Crystal  Case  Functional  Remark  Binding energy of occupied level 2 (counted from the highest, with levels of like energy grouped) [eV]  Binding energy of occupied level 3 (counted from the highest, with levels of like energy grouped) [eV]  Binding energy of occupied level 4 (counted from the highest, with levels of like energy grouped) [eV]  Binding energy of occupied level 5 (counted from the highest, with levels of like energy grouped) [eV]  Binding energy of occupied level 6 (counted from the highest, with levels of like energy grouped) [eV]  Binding energy of occupied level 7 (counted from the highest, with levels of like energy grouped) [eV]
gaseous AlBr3(SMe2)  name: tribromo(dimethyl sulfide)aluminium  G0W0@ωB97X-D3(BJ)//ωB97X-D3(BJ)  not checked against measurements  10.5  10.8  11.5  12.1  13.1  14.3
gaseous GaMe3(C2H4)  name: (ethylene)trimethylgallium  G0W0@ωB97X-D3(BJ)//ωB97X-D3(BJ)  not checked against measurements  10.8  13.3  13.7  15.5  16.9  20.1
gaseous In(allyl)Me2  name: (allyl)dimethylindium  G0W0@ωB97X-D3(BJ)//ωB97X-D3(BJ)  not checked against measurements  9.4  10.6  12.4  13.0  13.6  14.5
gaseous [GaF3]2  name: gallium trifluoride dimer  G0W0@ωB97X-D3(BJ)//ωB97X-D3(BJ)  not checked against measurements  15.8  16.0  16.4  16.8  17.2  18.0
gaseous GaH2(NEtMe)  name: (ethylmethylamido)dihydridogallium  G0W0@ωB97X-D3(BJ)//ωB97X-D3(BJ)  not checked against measurements  11.1  11.2  12.5  13.0  13.8  14.8
gaseous TeO2Br2  name: dibromodioxotellurium  G0W0@ωB97X-D3(BJ)//ωB97X-D3(BJ)  not checked against measurements  11.6  11.8  11.9  12.1  12.4  12.7